compound & space group & system & theory & remark & magnetic moment per atom [μ_B/atom] \\
\hline
MgLa2MoO6 & R-3, #148 & - & MS-B86bl & - & 0.2 \\
CaMn2O5 & Pmmn & +3% uniaxial strain along [001], other dimensions held & M06-SX & - & 0.0 \\
Fe14CoNi & I4/mmm, #139 & ε_biax = +2% in the (001) plane & DFT-r2SCAN & - & 2.5 \\
Ca3HfTiMnO9 & P3m1, #156 & - & DFT-PBEsol & - & 0.2 \\
FeNi9Cu2 & P4/mmm, #123 & uniaxially strained by +2.4% along [001] & DFT-PBEsol & - & 0.6 \\
Ti2Mn2VFeAl2 & P-4m2, #115 & - & HLE17 & doubtful & 1.0 \\
CrZr2NbN4 & I-4m2, #119 & FM & OFR2 & - & 0.4 \\
B2 NiMn & Pm-3m, #221 & biaxially strained by +1% in the (001) plane, cell otherwise fixed & DFT (LDA) & - & 2.1 \\
TiMoS2Te2 & P-6m2, #187 & biaxially strained by +2.25% in the (0001) plane, cell otherwise fixed & DFT (LDA) & doubtful: the smearing may have much effect on the result & 0.0 \\
V2InO6 & C2/m & +1.5% biaxial strain in the (001) plane & DFT-r2SCAN & - & 0.1 \\
NiOF3 & C2/m & -2.4% uniaxial strain along [010], other dimensions held & r²SCAN+rVV10 & doubtful & 0.4 \\
Na3MoO4 & I-42m, #121 & - & DFT-PBEsol & - & 0.1 \\
Sr2HfNiO6 & P4/mmm, #123 & ordering with P4/mmm symmetry, 33% of pairs unlike & PBEsol+SOC & doubtful & 0.1 \\
VBiO3 & Pm-3m & - & SCAN+rVV10 & not the ground state & 0.4 \\
GdOH & R-3m, #166 & ε_biax = +3% in the (0001) plane & DD-r²SCANH & - & 2.3 \\
SmS2 & P2_1/c, #14 & - & r²SCAN+D3(BJ) & - & 1.7 \\